Computed values

Pb substituting for Au at the Σ7 (321)[-111] symmetric tilt grain boundary in fcc Au, one Pb atom per 0.32 nm² of boundary, pulled along its normal at 0 K with the lateral lattice held, 44-site bicrystal 5.1 Å across at its narrowest with boundaries 12 Å apart, strain counted from the clean bicrystal's length, tension positive by RPBE → normal stress (at 13.5% strain) 4.8 GPa, normal stress (at 21% strain) 4.0 GPa, normal stress (at 24% strain) 3.7 GPa
vapor-phase reaction of the acetylacetonate complex Cu(acac) with Si2H6 yielding Cu(SiH3)2(acac), acac: acetylacetonate by ωB97M-V//ωB97X-D3(BJ) → Eckart tunneling factor at the highest transition state (100 °C) 1, Eckart tunneling factor at the highest transition state (200 °C) 1, Eckart tunneling factor at the highest transition state (300 °C) 1, Eckart tunneling factor at the highest transition state (400 °C) 1